First-principles data

crystal & method & remark & result \\
\hline
R3̄m PdCoO₂(0001) grown on Fd3̄m TiW(111) [bcc (111)] & r²SCAN+rVV10 & - & ideal work of separation 6.60 J/m2; shortest nearest-neighbor distance across the interface 1.88 Å; work function difference (PdCoO₂ minus TiW) 4.43 eV \\
P6₃/mmc MoTe₂(0001) grown on F4̄3m CdTe(111)B & r²SCAN+rVV10 & - & ideal work of separation 0.35 J/m2; shortest nearest-neighbor distance across the interface 2.86 Å; interface dipole -0.51 eV \\
C2/m NbTe₂(201̄) grown on Pnma MoO₃(100) & r²SCAN+rVV10 & this method failed a lab check: work of separation & ideal work of separation 0.26 J/m2 \\
Pm3̄m CsAu(110) grown on F4̄3m GaSb(110) & r²SCAN+rVV10 & - & ideal work of separation 0.50 J/m2; shortest nearest-neighbor distance across the interface 2.59 Å; interface dipole -2.31 eV \\